First-principles data

## brownmillerite Sr2In2O5 (Ima2)
r2SCAN results
remark: signs depend on the cell's orientation
electronic contribution to the Pockels coefficient r<sub>33</sub>: 0.05 pm/V
electronic contribution to the Pockels coefficient r<sub>13</sub>: 0.55 pm/V
electronic contribution to the Pockels coefficient r<sub>51</sub>: 0.57 pm/V
electronic contribution to the Pockels coefficient r<sub>23</sub>: 0.15 pm/V
electronic contribution to the Pockels coefficient r<sub>42</sub>: 0.15 pm/V

## LaGaSe2 (Cm)
r2SCAN and r2SCAN+rVV10 results
remark: signs depend on the cell's orientation
electronic contribution to the Pockels coefficient r<sub>33</sub>: 1.94 pm/V
electronic contribution to the Pockels coefficient r<sub>23</sub>: -1.09 pm/V
electronic contribution to the Pockels coefficient r<sub>13</sub>: -0.80 pm/V
electronic contribution to the Pockels coefficient r<sub>21</sub>: -0.22 pm/V
electronic contribution to the Pockels coefficient r<sub>11</sub>: -0.21 pm/V
electronic contribution to the Pockels coefficient r<sub>31</sub>: -0.17 pm/V

## wurtzite-kesterite Cu<sub>2</sub>ZnSiS<sub>4</sub>
r2SCAN results
remark: signs depend on the cell's orientation
electronic contribution to the Pockels coefficient r<sub>11</sub>: 0.59 pm/V
electronic contribution to the Pockels coefficient r<sub>23</sub>: 1.14 pm/V
electronic contribution to the Pockels coefficient r<sub>42</sub>: 1.14 pm/V
electronic contribution to the Pockels coefficient r<sub>13</sub>: -0.80 pm/V
electronic contribution to the Pockels coefficient r<sub>51</sub>: -0.83 pm/V
electronic contribution to the Pockels coefficient r<sub>21</sub>: 0.01 pm/V

## Ag<sub>2</sub>In<sub>2</sub>SiS<sub>6</sub> (Cc)
r2SCAN results
remark: signs depend on the cell's orientation
electronic contribution to the Pockels coefficient r<sub>11</sub>: -0.82 pm/V
electronic contribution to the Pockels coefficient r<sub>42</sub>: -0.83 pm/V
electronic contribution to the Pockels coefficient r<sub>53</sub>: 0.50 pm/V
electronic contribution to the Pockels coefficient r<sub>31</sub>: 0.49 pm/V
electronic contribution to the Pockels coefficient r<sub>23</sub>: -0.88 pm/V
electronic contribution to the Pockels coefficient r<sub>13</sub>: -0.53 pm/V

## ZrTiS6 (Pm)
r2SCAN and r2SCAN+rVV10 results
remark: signs depend on the cell's orientation
electronic contribution to the Pockels coefficient r<sub>42</sub>: -1.29 pm/V
electronic contribution to the Pockels coefficient r<sub>33</sub>: 1.99 pm/V
electronic contribution to the Pockels coefficient r<sub>51</sub>: -1.10 pm/V
electronic contribution to the Pockels coefficient r<sub>13</sub>: -0.77 pm/V
electronic contribution to the Pockels coefficient r<sub>23</sub>: -0.73 pm/V
electronic contribution to the Pockels coefficient r<sub>62</sub>: 0.05 pm/V

## BiCuMo2O8 (P1)
r2SCAN results
remark: signs depend on the cell's orientation
electronic contribution to the Pockels coefficient r<sub>11</sub>: 2.66 pm/V
electronic contribution to the Pockels coefficient r<sub>23</sub>: 0.46 pm/V
electronic contribution to the Pockels coefficient r<sub>21</sub>: -1.08 pm/V
electronic contribution to the Pockels coefficient r<sub>13</sub>: -1.01 pm/V
electronic contribution to the Pockels coefficient r<sub>61</sub>: -2.32 pm/V
electronic contribution to the Pockels coefficient r<sub>22</sub>: 0.48 pm/V

## MgZn3Se4 (P-43m)
r2SCAN results
remark: signs depend on the cell's orientation
electronic contribution to the Pockels coefficient r<sub>41</sub>: -1.87 pm/V

## CaSiN<sub>2</sub> (I-42d)
r2SCAN results
remark: signs depend on the cell's orientation
electronic contribution to the Pockels coefficient r<sub>63</sub>: -0.98 pm/V
electronic contribution to the Pockels coefficient r<sub>41</sub>: -1.01 pm/V